Simulation summary

LaPt2Au in C2/m / HSE06 hybrid DFT / computed energy band gap: 0.00 eV
Cd3In2GaSb3S3 in Cm / HSE06 hybrid DFT / computed energy band gap: 0.48 eV
tetragonal ThHfCl8 in I-4m2, under biaxial strain of +1% in the (110) plane / DD-RSH-CAM / computed energy band gap: 5.83 eV
rhombohedral AgBa2P in R-3m / HSE06 hybrid DFT / computed energy band gap: 1.19 eV
tetragonal GaMo2 in I4/mmm / r2SCAN meta-GGA / computed energy band gap: 0.00 eV
Ru2As3P in Pm / HSEsol / computed energy band gap: 0.84 eV
cubic Ru3ScC in Pm-3m / optB86b-vdW / computed energy band gap: 0.00 eV
Zn6S2Te3Se in Cm / BLYP / computed energy band gap: 0.47 eV
cubic AgLiSe in F-43m, in the LiAgTe lattice / HSE06 hybrid DFT / computed energy band gap: 0.28 eV
tetragonal ScAgGeO4 in I-4, in the AgAlGeO4 lattice / DFT-LDA / computed energy band gap: 1.55 eV
GaAl2Sb3 in I-4m2, at 1.5 GPa / sX-LDA / computed energy band gap: 1.23 eV
tetragonal NbLi3O4 in I4/mmm, at 6 gigapascals / evGW0@PBEsol / computed energy band gap: 3.16 eV
tetragonal InTa3 in P4/mmm, +2.4% strain along the [001] axis, no transverse cell relaxation / HSE06 hybrid DFT / computed energy band gap: 0.00 eV
triclinic InAgP2Se5S in P1 / PBEsol+D3(BJ) / computed energy band gap: 0.53 eV
tetragonal Pt5IrNb2 in I4/mmm, -2% [100] uniaxial strain / HSE06 hybrid DFT / computed energy band gap: 0.00 eV
CuAlTe2 in I-42d, -0.8% biaxial strain in the (001) plane / DFT (PBEsol) / computed energy band gap: 1.20 eV; vs expt.: unstrained CuAlTe2 (I-42d): band gap 2.06 eV (approximate)